When an O atom (bonded to 2 Ga and 1 Zn; 2.73 Å from the defect) at an O vacancy holding one H (charge +1; as H on metal; the missing O was bonded to 3 Ga; nearest metals Ga at 1.9 Å, Ga at 2.4 Å, Ga at 2.6 Å, Ga at 3.0 Å and Zn at 3.3 Å) in a-GaZnO (Ga:Zn = 2:1) is calculated with LAK on r2SCAN geometries (remark: such values missed their lab check; a learned potential made the glass; includes a lasting rearrangement of the glass), the ¹⁷O quadrupolar coupling constant C_Q is 5.14 MHz.

We ran HSE06 on r2SCAN geometries on an O atom (bonded to 1 In and 2 Ga; 2.64 Å from the defect) at an O vacancy holding one H (charge -1; as H on metal; the missing O was bonded to 3 Ga; nearest metals Ga at 1.6 Å, In at 1.8 Å, Ga at 2.1 Å, Ga at 3.1 Å and Ga at 3.4 Å) in a-InGaO (In:Ga = 1:5) (remark: such values missed their lab check; a learned potential made the glass; metals trap two of the electrons, and in HSE06 such forms are almost never as stable as charge +1; the sign means little, as η is near 1) and found that its ¹⁷O quadrupolar coupling constant C_Q is -5.56 MHz.

We ran r²SCAN on an O atom (bonded to 3 In and 1 Ga at 1.84 to 2.33 Å) in non-crystalline In–Ga–Zn oxide with [In]:[Ga]:[Zn] = 10:1:1 (defect-free quenched configuration #1) (remark: such values missed their lab check; a learned potential made the glass) and found that its ¹⁷O quadrupolar coupling constant C_Q is 2.44 MHz and its asymmetry parameter η of the electric field gradient tensor is 0.30.

We ran HSE06 on r2SCAN geometries on an O atom (bonded to 3 In and 1 Ga; to 2 In and 1 Ga without the defect; 3.98 Å from the defect) at an O vacancy (charge +2; the missing O was bonded to 1 Ga and 2 Zn; nearest metals Zn at 2.2 Å, Ga at 2.5 Å, Zn at 2.8 Å, Ga at 3.1 Å and Ga at 3.5 Å) in glassy InGaZnO4 (remark: such values missed their lab check; a learned potential made the glass) and found that its ¹⁷O quadrupolar coupling constant C_Q is 2.56 MHz.

When an O atom (bonded to 2 Ga and 1 Zn; 3.74 Å from the defect) at interstitial H (charge -1; as H on metal; nearest metals In at 1.9 Å, In at 2.0 Å, In at 2.7 Å, Zn at 2.9 Å and In at 3.2 Å) in non-crystalline In–Ga–Zn oxide with [In]:[Ga]:[Zn] = 3:1:1 is calculated with r²SCAN (remark: such values missed their lab check; a learned potential made the glass; usually not the lowest form at this charge; includes a lasting rearrangement of the glass), the ¹⁷O quadrupolar coupling constant C_Q is 4.34 MHz and the asymmetry parameter η of the electric field gradient tensor is 0.59.

When an O atom (bonded to 1 In and 3 Zn; 2.86 Å from the defect) at interstitial H (charge -1; as H on metal; nearest metals Zn at 1.7 Å, Zn at 1.8 Å, Zn at 2.2 Å, Zn at 2.7 Å and Zn at 2.9 Å) in non-crystalline In–Ga–Zn oxide with [In]:[Ga]:[Zn] = 1:1:4 is calculated with HSE06 on r2SCAN geometries (remark: such values missed their lab check; a learned potential made the glass; usually not the lowest form at this charge), the ¹⁷O quadrupolar coupling constant C_Q is -3.52 MHz.

We ran r²SCAN on an O atom (bonded to 2 In and 1 Zn; 3.23 Å from the defect) at an O vacancy holding one H (charge +1; as H on metal; the missing O was bonded to 1 In and 2 Zn; nearest metals Zn at 1.8 Å, Zn at 1.9 Å, In at 2.8 Å, Zn at 2.8 Å and Zn at 3.3 Å) in non-crystalline In–Ga–Zn oxide with [In]:[Ga]:[Zn] = 1:1:2 (remark: such values missed their lab check; a learned potential made the glass) and found that its ¹⁷O quadrupolar coupling constant C_Q is 4.67 MHz and its asymmetry parameter η of the electric field gradient tensor is 0.51.

We ran LAK on r2SCAN geometries on an O atom (bonded to 3 In and 1 Zn at 2.14 to 2.19 Å) (the lower in coupling of 2 such) in non-crystalline In–Ga–Zn oxide with [In]:[Ga]:[Zn] = 4:1:1 (defect-free quenched configuration #2) (remark: such values missed their lab check; a learned potential made the glass) and found that its ¹⁷O quadrupolar coupling constant C_Q is 2.92 MHz.

We ran LAK on r2SCAN geometries on an O atom (bonded to 1 In and 2 Ga at 1.86 to 2.11 Å) in amorphous In-Ga-Zn oxide (In:Ga:Zn = 3:1:2) (defect-free, quenched sample 1) (remark: such values missed their lab check; a learned potential made the glass) and found that its ¹⁷O quadrupolar coupling constant C_Q is 5.06 MHz.

When an O atom (bonded to 1 In and 2 Ga at 1.84 to 2.20 Å) in non-crystalline In–Ga–Zn oxide with [In]:[Ga]:[Zn] = 2:1:3 (defect-free quenched configuration #1) is calculated with r²SCAN (remark: such values missed their lab check; a learned potential made the glass), the ¹⁷O quadrupolar coupling constant C_Q is 3.89 MHz and the asymmetry parameter η of the electric field gradient tensor is 0.85.

We ran r²SCAN on an O atom (bonded to 3 In and 1 Zn at 1.92 to 2.25 Å) in non-crystalline In–Ga–Zn oxide with [In]:[Ga]:[Zn] = 1:3:2 (defect-free quenched configuration #5) (remark: such values missed their lab check; a learned potential made the glass) and found that its ¹⁷O quadrupolar coupling constant C_Q is 1.30 MHz and its asymmetry parameter η of the electric field gradient tensor is 0.77.

We ran HSE06 on r2SCAN geometries on an O atom (bonded to 1 In, 1 Ga and 1 Zn at 1.83 to 2.16 Å) in non-crystalline In–Ga–Zn oxide with [In]:[Ga]:[Zn] = 4:2:3 (defect-free quenched configuration #3) (remark: such values missed their lab check; a learned potential made the glass) and found that its ¹⁷O quadrupolar coupling constant C_Q is 3.01 MHz.

When an O atom (bonded to 2 In, 1 Ga and 1 Zn; 3.27 Å from the defect) at an O vacancy holding one H (charge +1; as H on metal; the missing O was bonded to 4 In; nearest metals In at 1.9 Å, In at 2.3 Å, In at 2.3 Å, In at 2.4 Å and In at 3.8 Å) in non-crystalline In–Ga–Zn oxide with [In]:[Ga]:[Zn] = 5:1:6 is calculated with LAK on r2SCAN geometries (remark: such values missed their lab check; a learned potential made the glass; the sign means little, as η is near 1), the ¹⁷O quadrupolar coupling constant C_Q is 2.35 MHz.

We ran HSE06 on r2SCAN geometries on an O atom (of a hydroxyl; neighbours In at 2.10 Å (which has 5 O), In at 2.24 Å (6 O); H at 0.982 Å; 0.98 Å from the defect) at interstitial H (charge -1; as a hydroxyl; nearest metals In at 2.5 Å, In at 2.5 Å, In at 2.8 Å, In at 3.0 Å and In at 3.1 Å) in amorphous In-Ga oxide (In:Ga = 3:1) (remark: such values missed their lab check; a learned potential made the glass; it may ionize in a larger cell; metals trap two of the electrons, and in HSE06 such forms are almost never as stable as charge +1; includes a lasting rearrangement of the glass; the sign means little, as η is near 1) and found that its ¹⁷O quadrupolar coupling constant C_Q is -5.82 MHz and its asymmetry parameter η of the electric field gradient tensor is 0.99.

When an O atom (bonded to 2 In and 2 Zn at 1.95 to 2.19 Å) (the higher in coupling of 2 such) in amorphous In-Ga-Zn oxide (In:Ga:Zn = 5:1:3) (defect-free, quenched sample 2) is calculated with LAK on r2SCAN geometries (remark: such values missed their lab check; a learned potential made the glass), the ¹⁷O quadrupolar coupling constant C_Q is -1.07 MHz.

We ran LAK on r2SCAN geometries on an O atom (bonded to 2 In and 2 Zn; 2.81 Å from the defect) at interstitial H (charge +1; as a hydroxyl; nearest metals Zn at 2.4 Å, Zn at 2.6 Å, Zn at 2.6 Å, In at 2.7 Å and In at 2.8 Å) in amorphous In-Zn oxide (In:Zn = 1:2) (remark: such values missed their lab check; a learned potential made the glass) and found that its ¹⁷O quadrupolar coupling constant C_Q is 2.14 MHz.

When an O atom (bonded to 3 Ga; to 4 Ga without the defect; 2.96 Å from the defect) at interstitial H (charge +1; as a hydroxyl; nearest metals Ga at 2.5 Å, Ga at 2.6 Å, In at 2.7 Å, Ga at 2.7 Å and In at 2.9 Å) in amorphous In-Ga oxide (In:Ga = 1:2) is calculated with HSE06 on r2SCAN geometries (remark: such values missed their lab check; a learned potential made the glass; includes a lasting rearrangement of the glass), the ¹⁷O quadrupolar coupling constant C_Q is 4.51 MHz.

We ran HSE06 on r2SCAN geometries on an O atom (bonded to 1 In and 3 Zn; to 2 In and 2 Zn without the defect; 3.09 Å from the defect) at interstitial H (charge -1; as a hydroxyl; nearest metals Zn at 2.3 Å, Zn at 2.3 Å, Zn at 2.4 Å, Zn at 2.5 Å and Zn at 2.7 Å) in amorphous In-Zn oxide (In:Zn = 1:3) (remark: such values missed their lab check; a learned potential made the glass; it may ionize in a larger cell; metals trap two of the electrons, and in HSE06 such forms are almost never as stable as charge +1; includes a lasting rearrangement of the glass; the sign means little, as η is near 1) and found that its ¹⁷O quadrupolar coupling constant C_Q is -2.83 MHz.

We ran LAK on r2SCAN geometries on an O atom (bonded to 2 In and 1 Ga at 1.81 to 2.13 Å) in non-crystalline In–Ga–Zn oxide with [In]:[Ga]:[Zn] = 2:1:1 (defect-free quenched configuration #5) (remark: such values missed their lab check; a learned potential made the glass) and found that its ¹⁷O quadrupolar coupling constant C_Q is 4.69 MHz.

We ran HSE06 on r2SCAN geometries on an O atom (bonded to 3 In; 3.31 Å from the defect) at interstitial H (charge +1; as a hydroxyl; nearest metals In at 2.7 Å, In at 2.7 Å, In at 2.7 Å, In at 2.8 Å and In at 2.9 Å) in amorphous In2O3 (remark: such values missed their lab check; a learned potential made the glass) and found that its ¹⁷O quadrupolar coupling constant C_Q is 5.44 MHz.

When an O atom (bonded to 1 Ga and 2 Zn at 1.84 to 1.98 Å) in a-GaZnO (Ga:Zn = 1:5) (defect-free quenched configuration #2) is calculated with r²SCAN (remark: such values missed their lab check; a learned potential made the glass), the ¹⁷O quadrupolar coupling constant C_Q is 4.10 MHz and the asymmetry parameter η of the electric field gradient tensor is 0.57.

We ran HSE06 on r2SCAN geometries on an O atom (bonded to 2 In and 1 Ga at 1.94 to 2.11 Å) in amorphous In-Ga-Zn oxide (In:Ga:Zn = 2:2:1) (defect-free, quenched sample 8) (remark: such values missed their lab check; a learned potential made the glass) and found that its ¹⁷O quadrupolar coupling constant C_Q is 3.32 MHz.

We ran r2SCAN with semicore states on an O atom (bonded to 2 Ga and 1 Zn at 1.83 to 2.09 Å) in amorphous In-Ga-Zn oxide (In:Ga:Zn = 1:2:1) (defect-free, quenched sample 2) (remark: such values missed their lab check; a learned potential made the glass) and found that its ¹⁷O quadrupolar coupling constant C_Q is 4.07 MHz.

When an O atom (bonded to 3 In and 1 Zn at 1.97 to 2.30 Å) in a-InZnO (In:Zn = 1:1) (defect-free quenched configuration #4) is calculated with r2SCAN with semicore states (remark: such values missed their lab check; a learned potential made the glass; the sign means little, as η is near 1), the ¹⁷O quadrupolar coupling constant C_Q is -1.80 MHz.